Computed values

GGA-PBE gives ordered LiAlSi0.5Ge1.5O6 (P1) (+1.6% strain along [100], no Poisson relaxation) an energy relative to the unstrained cell of 1.602 meV/atom and a uniaxial stress, positive in tension of 3.365 GPa. MEAM (force field) predicts that B1 AlN (-3% (001) biaxial strain, out-of-plane dimension fixed) has an energy relative to the unstrained cell of 36.26 meV/atom and a mean in-plane stress, positive in tension of -24.93 GPa. PBEsol+D3(BJ) predicts that MgCdPI (P3m1) (-1% biaxial strain parallel to (0001)) has an energy relative to the unstrained cell of 2.184 meV/atom and a mean in-plane stress, positive in tension of -1.298 GPa. DFT-LDA predicts that In7GaAs8 (Pm) (-2.25% biaxial strain in the (001) plane) has an energy relative to the unstrained cell of 11.29 meV/atom and a mean in-plane stress, positive in tension of -3.037 GPa. rigid-ion Morse (force field) predicts that ordered SrZr0.5Ti0.5O3 (P4/mcc) (+3% (001) biaxial strain, out-of-plane dimension fixed) (remark: doubtful) has an energy relative to the unstrained cell of 24.61 meV/atom and a mean in-plane stress, positive in tension of 9.529 GPa. bond-order (force field) gives zinc-blende GaAs (F-43m) (+3% uniaxial strain along [110], other dimensions held) an energy relative to the unstrained cell of 8.239 meV/atom and a uniaxial stress, positive in tension of 3.803 GPa. GGA-PBE predicts that ZnIn6GeN8 (P3m1) (+3.38% shear, axes [1-100] and [0001]) has an energy relative to the unstrained cell of 2.736 meV/atom and a shear stress of 1.728 GPa. PET-OMat-S (machine-learned potential) predicts that LiNbO3 (C2/m) ([010] axis strained uniaxially by +0.8%) has an energy relative to the unstrained cell of 0.348 meV/atom and a uniaxial stress, positive in tension of 1.105 GPa.